{"formula": "(110) 3C-SiC surface", "case": "7.7 Å film, hydrogen-capped", "xc": "PBE+D3(BJ)", "conduction band minimum below the vacuum level [eV]": 3.0}
{"formula": "(001) monoclinic ordered Si0.5Ge0.5 surface", "sg": "C2/c, monoclinic", "case": "8.3 Å film, hydrogen-capped", "xc": "DFT (LDA)", "conduction band minimum below the vacuum level [eV]": 3.7}
{"formula": "α-quartz SiO2", "sg": "P3221", "case": "(0001) surface, 9.1 Å film", "expt.": "SiO2 (phase not stated): electron affinity 0.9 eV", "xc": "HSE06@PBE", "conduction band minimum below the vacuum level [eV]": 4.0}
{"formula": "(110) orthorhombic ordered Ge0.25Si0.75 surface", "sg": "Cmcm, orthorhombic", "case": "19.0 Å film, hydrogen-capped", "xc": "DFT-r2SCAN", "conduction band minimum below the vacuum level [eV]": 3.8}
{"formula": "GeSi2", "sg": "P-3m1", "case": "(11-20) surface, 3.9 Å film, hydrogen-capped", "xc": "HSE06@PBE", "conduction band minimum below the vacuum level [eV]": 2.7}
{"formula": "(100) tetragonal ordered Ga0.2Al0.8P surface", "sg": "I-4, tetragonal", "case": "8.6 Å film", "xc": "HSE06@PBE", "conduction band minimum below the vacuum level [eV]": 4.7}
{"formula": "(001) monoclinic RbSO2F surface", "sg": "P21/m, monoclinic", "case": "6.8 Å film", "xc": "PBE0@PBE", "conduction band minimum below the vacuum level [eV]": 0.9}
{"formula": "(100) orthorhombic HfO2 surface", "sg": "Pca21, orthorhombic", "case": "10.6 Å film", "expt.": "HfO2 (phase not stated): electron affinity 2.5 eV", "xc": "PW91", "conduction band minimum below the vacuum level [eV]": 3.0}